DFT results

When an O atom (bonded to 3 In and 1 Ga at 1.84 to 2.40 Å) in amorphous In-Ga-Zn-O (In:Ga:Zn = 2:2:1) (pristine structure from quench run 3) is calculated with HSE06 on r2SCAN geometries (remark: such values missed their lab check; a learned potential made the glass), the quadrupole coupling C_Q of ¹⁷O is 1.11 MHz.
When an O atom (bonded to 1 In, 1 Ga and 1 Zn; 3.74 Å from the defect) at interstitial H (charge -1; as a hydroxyl; nearest metals Zn at 2.4 Å, Zn at 2.4 Å, Zn at 2.5 Å, Zn at 2.5 Å and Ga at 2.6 Å) in low-density a-InGaZnO4 (ρ = 4.75 g/cm³) is calculated with r2SCAN (remark: such values missed their lab check; a learned potential made the glass; it may ionize in a larger cell; metals trap two of the electrons, and in HSE06 such forms are almost never as stable as charge +1), the quadrupole coupling C_Q of ¹⁷O is 5.27 MHz and the field-gradient asymmetry η is 0.62.
When boron-doped o-HfO2 (Pbcn), dopant content 6.25% of cation sites, compensating oxygen-vacancy content 1.56% of oxygen sites (fully relaxed, single Hf30B2O63 SQS) is calculated with HSE06 on r2SCAN+rVV10 geometries (remark: not checked against measurements), the theoretical band gap (counting any defect levels) is 5.64 eV.
We ran transition-state theory on r2SCAN+rVV10 (no better than guessing on published processes) on the initial uptake of bis(ethylcyclopentadienyl)ruthenium after the inhibitor aniline (100 Pa; a full layer wherever it stays) on pristine Ru(0001) compared to β-Si3N4(0001) bearing OH (6.0 nm⁻²) and NH (6.0 nm⁻²) (precursor pressure of 10 Pa) (remark: this method missed its lab check on sticking probabilities; first steps on ideal surfaces, not a film's selectivity; the slab has a lower form; this approach missed its lab check on selectivity; uptake on Ru(0001) may be too high) and found that its log10 of the uptake rate on Ru(0001) over that on hydroxylated Si3N4 (150 °C) is 23.1, its log10 of the uptake rate on Ru(0001) over that on hydroxylated Si3N4 (250 °C) is 18.5 and its log10 of the uptake rate on Ru(0001) over that on hydroxylated Si3N4 (350 °C) is 15.3.